{"compound": "H2Si2O3", "space_group": "R-3m, rhombohedral", "method": "r2SCAN+D4", "formation energy [eV/atom]": -1.94}
{"compound": "RbAcSiO4", "space_group": "Pnma, orthorhombic", "system": "(210) surface", "method": "r2SCAN meta-GGA", "E_surf [J m-2]": 0.74}
{"compound": "BiTa8Nb7O40", "space_group": "Cm, monoclinic", "method": "r2SCANh", "calculated E_gap [eV]": 3.46}
{"compound": "Th3UC4", "space_group": "Cmmm, orthorhombic", "method": "DFT (PBEsol)", "density ρ [g/cm3]": 11.76, "ΔE vs. competing phases [meV/atom]": 58, "electronic DOS g(EF) [per eV per atom]": 0.83}
{"compound": "Mn(SeO3)2", "space_group": "P2_1/c, monoclinic", "method": "HSE06 hybrid DFT", "formation energy [eV/atom]": -1.03}
{"compound": "BiVO3", "space_group": "P21/c", "method": "r2SCAN+U", "site magnetic moment (max.) [μB]": 1.53, "spontaneous magnetization [T]": 0.00, "energy advantage of parallel spin alignment over the best alternative arrangement [meV per magnetic atom]": -2}
{"compound": "LiZn2InSeS3", "space_group": "P2/m, monoclinic", "method": "r2SCAN+rVV10", "density ρ [g/cm3]": 4.07, "ΔE vs. competing phases [meV/atom]": 91, "cohesive energy [eV/atom]": 3.38}
{"compound": "Ge5O(AsO4)6", "space_group": "R-3c, rhombohedral", "method": "r2SCAN+rVV10", "bulk modulus B [GPa]": 66}
{"compound": "LaNi3Ge3", "space_group": "P4/nmm", "method": "r2SCAN meta-GGA", "formation energy [eV/atom]": -0.52}
{"compound": "YRu2Si2", "space_group": "I4/mmm, tetragonal", "method": "r2SCAN meta-GGA", "formation energy [eV/atom]": -0.97}
{"compound": "ScWC2", "space_group": "Pnma", "system": "(111) surface", "method": "r2SCAN meta-GGA", "work function φ [eV]": 4.09}
{"compound": "MgGa2Hf2Se8", "space_group": "P-3m1", "method": "r2SCAN+rVV10", "average volume per atom [Å3/atom]": 24.7}
{"compound": "Mg2Pt2Ru3IrO16", "space_group": "Imm2, orthorhombic", "method": "r2SCAN meta-GGA", "formation energy [eV/atom]": -1.25}
{"compound": "MgPdUO6", "space_group": "P312, trigonal", "method": "DD-RSH-CAM with spin-orbit coupling", "calculated E_gap [eV]": 3.65}
{"compound": "Fe6GaSb3", "space_group": "R3m", "method": "r2SCAN meta-GGA", "net spin moment [Bohr magnetons per atom]": 1.50}
{"compound": "HfTaOs2", "space_group": "Fm-3m", "method": "r2SCAN+rVV10", "bulk modulus B [GPa]": 275}
{"compound": "BaIrGe3", "space_group": "P4/nmm, tetragonal", "method": "r2SCAN meta-GGA", "net spin moment [Bohr magnetons per atom]": 0.00}
{"compound": "FePd5", "space_group": "Cmmm, orthorhombic", "system": "neutral Fe-site vacancy", "method": "r2SCAN meta-GGA", "change in net spin moment caused by a single vacancy [μB]": -3.24}
{"compound": "Cs2CuVTe4", "space_group": "Fddd", "method": "r2SCAN+rVV10", "density ρ [g/cm3]": 4.95, "ΔE vs. competing phases [meV/atom]": 7, "cohesive energy [eV/atom]": 3.32}
{"compound": "HgCdBe3Se5", "space_group": "P2_1, monoclinic", "method": "r2SCAN+rVV10", "Eb (hydrogenic donor) [meV]": 31.7, "donor Bohr radius [Å]": 21.8, "static dielectric constant for point-charge screening": 10.5}
{"compound": "AuO2", "space_group": "Pnma, orthorhombic", "method": "r2SCAN+rVV10", "formation energy [eV/atom]": 0.14}
{"compound": "Ta8W6Mo2PtC8N7", "space_group": "P-6m2, hexagonal", "method": "r2SCAN meta-GGA", "net spin moment [Bohr magnetons per atom]": 0.00}
{"compound": "Li3GdI6", "space_group": "C2/m, monoclinic", "method": "r2SCAN meta-GGA", "calculated E_gap [eV]": 2.45}
{"compound": "NiSnO3", "space_group": "R-3, rhombohedral", "system": "(0001) surface, slab: large", "method": "learned potential, on a structure that it relaxed and DFT didn't", "ML-potential ΔE_ads(OH) on the ML-relaxed, not DFT-relaxed, structure [eV]": 1.45}
{"compound": "Mn3Al2Si4", "space_group": "C2", "method": "r2SCAN meta-GGA", "calculated minimum direct band gap [eV]": 0.44}
{"compound": "LiCdZnTe3", "space_group": "P-3m1", "system": "(0001) surface", "method": "r2SCAN+rVV10", "E_surf [J m-2]": 0.26}
{"compound": "WCS", "space_group": "P63mc", "method": "HSE06 hybrid DFT", "calculated E_gap [eV]": 0.81}
{"compound": "Heusler Co2ZrSn", "method": "r2SCAN meta-GGA", "formation energy [eV/atom]": -0.40}
{"compound": "PdSn5Ge12O36", "space_group": "C2", "method": "r2SCANh", "calculated Eg (with SOC) [eV]": 3.00, "density ρ [g/cm3]": 5.07, "ΔE vs. competing phases [meV/atom]": 91}
{"compound": "Y5Si3", "space_group": "P6_3/mcm, hexagonal", "method": "r2SCAN meta-GGA", "shear modulus [GPa]": 57, "Young's modulus (Y) [GPa]": 136}
{"compound": "ZnSiO2(OH)2", "space_group": "C2", "system": "(101) surface", "method": "r2SCAN+D4", "ionization energy [eV]": 7.76}
{"compound": "Fe4GaAl3", "space_group": "Pmmm, orthorhombic", "method": "r2SCAN meta-GGA", "net spin moment [Bohr magnetons per atom]": 0.00}